Simulation summary

We ran DFT (r2SCAN) on ThAu2Ge2 (space group I4/mmm) and found that its 6d-projected electron count per Th site in the occupied bands is 2.7, its centroid of the occupied Th 6d PDOS (E_F = 0) is -3.33 eV, its 5f-projected electron count per Th site in the occupied bands is 0.6, its centroid of the occupied Th 5f PDOS (E_F = 0) is -1.84 eV, its 5d-projected electron count per Au site in the occupied bands is 9.6 and its centroid of the occupied Au 5d PDOS (E_F = 0) is -5.71 eV.